{"formula": "glassy InGaZnO₄", "case": "Ga atom (bonded to 4 O at 1.83 to 1.89 Å), pristine, quenched model 3", "xc": "LAK on r2SCAN geometries", "remark": "such values missed their lab check; a learned potential made the glass", "⁷¹Ga NMR quadrupolar coupling parameter C_Q [MHz]": 18.6}
{"formula": "a-InGaZnO (In:Ga:Zn = 1:3:2)", "case": "Ga atom (neighbours O at 1.86, 1.87, 1.91, 1.92 and 2.10 Å; nearest metal Ga at 2.80 Å; 2.49 Å from the defect) at interstitial H (charge +1; as a hydroxyl; nearest metals Ga at 2.5 Å, In at 2.6 Å, Zn at 2.7 Å, Ga at 2.9 Å and Ga at 3.3 Å)", "xc": "LAK on r2SCAN geometries", "remark": "such values missed their lab check; a learned potential made the glass", "⁷¹Ga NMR quadrupolar coupling parameter C_Q [MHz]": 5.7, "ηQ": 0.60}